intermetallic Ti2AgAl3 (Cmmm); PBEsol; polycrystalline longitudinal elastic wave velocity vl 6.480 km/s; polycrystalline transverse sound velocity 3.689 km/s; Debye temperature from elastic constants 486.7 K
In2Al3Sb5 (indium aluminum antimonide) (Imm2); PBEsol; polycrystalline longitudinal elastic wave velocity vl 4.120 km/s; polycrystalline transverse sound velocity 2.282 km/s; Debye temperature from elastic constants 240.5 K
Zn2PdPt3Si4 (zinc palladium platinum silicide) (C2); PBEsol; polycrystalline longitudinal elastic wave velocity vl 4.855 km/s; polycrystalline transverse sound velocity 2.438 km/s; Debye temperature from elastic constants 324.0 K
intermetallic PdCuSc2 (Fm-3m); PET-OMAD-S (machine-learned potential); polycrystalline longitudinal elastic wave velocity vl 4.981 km/s; polycrystalline transverse sound velocity 2.524 km/s; Debye temperature from elastic constants 327.5 K
BaGa2SeSTe2 (Ama2); PBEsol; polycrystalline longitudinal elastic wave velocity vl 3.139 km/s; polycrystalline transverse sound velocity 1.777 km/s; Debye temperature from elastic constants 187.7 K
Na2InGaSe4 (sodium indium gallium selenide) (I-4); PBEsol; polycrystalline longitudinal elastic wave velocity vl 3.008 km/s; polycrystalline transverse sound velocity 1.386 km/s; Debye temperature from elastic constants 153.1 K
intermetallic TaPdRhAl (I4/mmm); HSE06; polycrystalline longitudinal elastic wave velocity vl 5.587 km/s; polycrystalline transverse sound velocity 3.076 km/s; Debye temperature from elastic constants 417.9 K
Zn2TeSe (Cm); PBEsol; polycrystalline longitudinal elastic wave velocity vl 3.228 km/s; polycrystalline transverse sound velocity 1.368 km/s; Debye temperature from elastic constants 148.4 K